Simulation summary

Sc-Rh-Pt compound ScRhPt2 (P4/mmm), neutral Sc vacancy defect, 32-atom cell, from the pure elements | r2SCAN+SOC | formation enthalpy: 5.20 eV
Ge2Bi2Se5 (P-3m1), 2D slab, 2 layers | r2SCAN+rVV10 | conduction band minimum below the vacuum level: 4.80 eV
Sc-Hf-Pt compound ScHf2Pt2 (P4/mbm), Ti at the Sc position, 1 in 6 | r2SCAN | substitution energy E_sub: 0.48 eV
CoCl3 (cobalt trichloride), neutral Cl on the Co site in a sheet, 32-atom cell, Cl-rich | r2SCAN (remark: doubtful: it includes the strain energy of another functional's geometry) | formation enthalpy: 2.59 eV
WCoGe (tungsten cobalt germanide) (P-62m), (10-10) facet, 5.2 Å film | r2SCAN | density of states within about 0.2 eV of the Fermi energy: 0.518 states/eV per atom | spin polarization near E_F: 45.94 % | maximum local spin moment: 1.726 μ_B
Ru-Rh-Co-Al compound Ru2RhCoAl4 (R3m), (11-20) facet, 4.2 Å film | PBEsol | electron work function: 4.72 eV
Li2MgIn (Fm-3m) | HSE06 (remark: doubtful: it includes the strain energy of another functional's geometry) | formation enthalpy: -0.26 eV atom⁻¹
YPd4Sb2 (P42/mnm), (001) surface, 8.6 Å film | r2SCAN | specific surface energy: 1.20 J/m2
Pb3Sn3S4Se2 (P-1) | r2SCAN+SOC (remark: doubtful: the cell's symmetry or starting geometry may have kept it from a lower structure) | computed occupied-unoccupied gap: 0.116 eV
WSnS2Se2 (Cm), sheet, 3 layers | rVV10 (remark: doubtful) | electron work function: 5.74 eV
Ba-Zn-Al compound BaZn2Al5 (Immm), (010) facet, 11.0 Å film | HSE06 | electron work function: 4.02 eV
Fe-Co-Ni compound Fe3Co2Ni (P3m1), (11-20) facet, 3.7 Å film | r2SCAN (remark: not the ground state) | net spin moment: 2.28 μB per atom